Computed values

We ran PBE on Ga4N3P [P3m1, No. 156] (-4.5% biaxial strain parallel to (10-10)) and found that its density of states within about 0.2 eV of the Fermi level is 0.046 states/eV per atom, its energy relative to the unstrained cell is 50.36 meV/atom and its mean in-plane stress, positive in tension is -13.53 GPa. We ran r2SCAN on RhCo [R-3m, No. 166] and found that its density of states within about 0.2 eV of the Fermi level is 1.057 states/eV per atom, its mean Fermi velocity is 4.143 10⁵ m/s, its spin polarisation near the Fermi level is -63.34 % and its largest spin moment on one atom is 2.150 μB. When Ba2ZrVS6 [P-3m1, No. 164] is calculated with r2SCAN, the density of states within about 0.2 eV of the Fermi level is 0.252 states/eV per atom and the largest spin moment on one atom is 0.001 μB. When MoFeB2 [Pmc21, No. 26] (using the CrFeB2 cell parameters) is calculated with WC, the density of states within about 0.2 eV of the Fermi level is 0.605 states/eV per atom, the spin polarisation near the Fermi level is -37.79 % and the largest spin moment on one atom is 1.052 μB. When LuNi5 [P6/mmm, No. 191] is calculated with PBE, the density of states within about 0.2 eV of the Fermi level is 0.982 states/eV per atom, the spin polarisation near the Fermi level is -39.87 % and the largest spin moment on one atom is 0.421 μB. When LiAg2Ge [Fm-3m] is calculated with r2SCAN, the density of states within about 0.2 eV of the Fermi level is 0.236 states/eV per atom and the mean Fermi velocity is 10.88 10⁵ m/s. When GeSiCSn [R3m, No. 160] is calculated with PBE+rVV10L, the density of states within about 0.2 eV of the Fermi level is 0.343 states/eV per atom and the mean Fermi velocity is 8.372 10⁵ m/s. When a sheet of Ta2Nb2TeSe7 is calculated with WC, the density of states within about 0.2 eV of the Fermi level is 0.631 states/eV per atom. When ordered InHf0.5Ti0.5Si [P-3m1, No. 164] is calculated with PBE, the density of states within about 0.2 eV of the Fermi level is 0.791 states/eV per atom. We ran SCAN on Sc2MgTl [Fm-3m, No. 225] and found that its density of states within about 0.2 eV of the Fermi level is 0.980 states/eV per atom and its mean Fermi velocity is 2.129 10⁵ m/s. We ran PBE on AgIn2 [P6/mmm] (remark: doubtful) and found that its density of states within about 0.2 eV of the Fermi level is 0.424 states/eV per atom. When W3GeSi5 [Fmm2, No. 42] (+3% biaxial strain parallel to (001)) is calculated with PBEsol (remark: doubtful: the average over energy may be far from the value at the Fermi level itself, and can even change the other way), the density of states within about 0.2 eV of the Fermi level is 0.098 states/eV per atom.